[rev-vdW-DF2] α-lead monoxide: relative energy E_rel (reference: Cmce structure) = -23.40 meV per atom